| crystal | space group | case | theory | calculated band gap Eg [eV] |
|---|---|---|---|---|
| Hg3Cd5S7Te | Cm, no. 8 | - | HSE06 | 1.18 |
| NbBiSn2O6 | R3, no. 146 | +4.5% strain along [11-20], no Poisson relaxation | evGW@r²SCAN | 3.70 |